Computed values

Task: estimate the r²SCAN+rVV10 result for monoclinic (P21/c) Hf0.5Zr0.5O2 with Al on 6.25% of the cation sites and compensating vacancies on 1.56% of the O sites (clamped to the polar phase's (001) plane at +1% biaxial strain, in its own lowest orientation, one quasi-random Hf15Zr15Al2O63 cell).
Answer: mean Al charge state from Bader partitioning, positive for electron loss 2.59 e, mean Hf charge state from Bader partitioning, positive for electron loss 2.72 e, mean Zr charge state from Bader partitioning, positive for electron loss 2.68 e and mean O charge state from Bader partitioning, positive for electron loss -1.37 e

Q: What does r²SCAN+rVV10 give for layered hexagonal (held flat) Al0.67Sc0.33N with Si on 18.8% of the cation sites and compensating vacancies on 6.25% of the cation sites (stress-free, one quasi-random Al20Sc16Si9N48 cell)?
A: The mean Al charge state from Bader partitioning, positive for electron loss is 2.51 e, the mean Sc charge state from Bader partitioning, positive for electron loss is 1.88 e, the mean Si charge state from Bader partitioning, positive for electron loss is 3.12 e and the mean N charge state from Bader partitioning, positive for electron loss is -2.26 e.

Task: estimate the r²SCAN+rVV10 result for NaCl-type AlN with 25% Zn and 12.5% V substitution on the cation sublattice (unstressed, disorder represented by a single Al30Zn12V6N48 quasirandom cell).
Answer: mean Al charge state from Bader partitioning, positive for electron loss 2.53 e, mean V charge state from Bader partitioning, positive for electron loss 2.01 e, mean Zn charge state from Bader partitioning, positive for electron loss 1.21 e and mean N charge state from Bader partitioning, positive for electron loss -2.14 e

Q: What does r²SCAN+rVV10 give for Y-substituted wurtzite AlN (16.7% cation-site substitution) ((0001) thin film under 0% biaxial strain, one quasirandom Al40Y8N48 supercell)?
A: The mean Al charge state from Bader partitioning, positive for electron loss is 2.49 e, the mean Y charge state from Bader partitioning, positive for electron loss is 1.97 e and the mean N charge state from Bader partitioning, positive for electron loss is -2.40 e.

Q: What does r²SCAN+rVV10 give for Ga-substituted wurtzite Al0.67Sc0.33N (8.33% cation-site substitution) ((0001) thin film under +2% biaxial strain, one quasirandom Al28Sc16Ga4N48 supercell)?
A: The mean Al charge state from Bader partitioning, positive for electron loss is 2.49 e, the mean Sc charge state from Bader partitioning, positive for electron loss is 1.89 e, the mean Ga charge state from Bader partitioning, positive for electron loss is 1.63 e and the mean N charge state from Bader partitioning, positive for electron loss is -2.22 e.

Q: What does r²SCAN+rVV10 give for wurtzite Al0.75Sc0.25N alloyed with Ca and Hf at 8.33% and 8.33% of the cation sites, respectively (unstressed, disorder represented by a single Al28Sc12Hf4Ca4N48 quasirandom cell)?
A: The mean Al charge state from Bader partitioning, positive for electron loss is 2.49 e, the mean Hf charge state from Bader partitioning, positive for electron loss is 2.32 e, the mean Sc charge state from Bader partitioning, positive for electron loss is 1.89 e, the mean Ca charge state from Bader partitioning, positive for electron loss is 1.43 e and the mean N charge state from Bader partitioning, positive for electron loss is -2.24 e.

Q: What does r²SCAN+rVV10 give for lanthanum-doped AlN, hexagonal BN-like polymorph with planarity enforced, 25% cation-site doping (unstressed, disorder represented by a single Al36La12N48 quasirandom cell)?
A: The mean Al charge state from Bader partitioning, positive for electron loss is 2.48 e, the mean La charge state from Bader partitioning, positive for electron loss is 1.80 e and the mean N charge state from Bader partitioning, positive for electron loss is -2.31 e.

Q: What does r²SCAN+rVV10 give for zinc and vanadium co-doped AlN, hexagonal BN-like polymorph with planarity enforced, 16.7% and 8.33% of cation sites respectively (unstressed, disorder represented by a single Al36Zn8V4N48 quasirandom cell)?
A: The mean Al charge state from Bader partitioning, positive for electron loss is 2.52 e, the mean Zn charge state from Bader partitioning, positive for electron loss is 1.17 e, the mean V charge state from Bader partitioning, positive for electron loss is 2.00 e and the mean N charge state from Bader partitioning, positive for electron loss is -2.25 e.

Q: What does r²SCAN+rVV10 give for layered hexagonal (held flat) Al0.67Sc0.33N with Be on 12.5% of the cation sites and compensating vacancies on 4.17% of the N sites (stress-free, one quasi-random Al26Sc16Be6N46 cell)?
A: The mean Al charge state from Bader partitioning, positive for electron loss is 2.50 e, the mean Sc charge state from Bader partitioning, positive for electron loss is 1.87 e, the mean Be charge state from Bader partitioning, positive for electron loss is 1.73 e and the mean N charge state from Bader partitioning, positive for electron loss is -2.29 e.

Q: What does r²SCAN+rVV10 give for tetragonal P42/nmc ZrO2 with Al substituting 6.25% of the cation sites and charge-compensating vacancies on 1.56% of the O sites (in-plane lattice fixed to the polar phase's (001) plane at -3% biaxial strain, most stable orientation of this phase, one Zr30Al2O63 special quasirandom structure)?
A: The mean Al charge state from Bader partitioning, positive for electron loss is 2.59 e, the mean Zr charge state from Bader partitioning, positive for electron loss is 2.69 e and the mean O charge state from Bader partitioning, positive for electron loss is -1.36 e.

Q: What does r²SCAN+rVV10 give for beryllium and hafnium co-doped AlN, hexagonal BN-like polymorph with planarity enforced, 4.17% and 4.17% of cation sites respectively (unstressed, disorder represented by a single Al44Be2Hf2N48 quasirandom cell)?
A: The mean Al charge state from Bader partitioning, positive for electron loss is 2.53 e, the mean Be charge state from Bader partitioning, positive for electron loss is 1.75 e, the mean Hf charge state from Bader partitioning, positive for electron loss is 2.35 e and the mean N charge state from Bader partitioning, positive for electron loss is -2.49 e.

Task: estimate the r²SCAN+rVV10 result for antipolar o-HfO2 (Pbca) with 3.12% of cation sites occupied by Al and 3.12% by Nb (unstressed, disorder represented by a single Hf30AlNbO64 quasirandom cell).
Answer: mean Al charge state from Bader partitioning, positive for electron loss 2.60 e, mean Hf charge state from Bader partitioning, positive for electron loss 2.73 e, mean Nb charge state from Bader partitioning, positive for electron loss 2.88 e and mean O charge state from Bader partitioning, positive for electron loss -1.37 e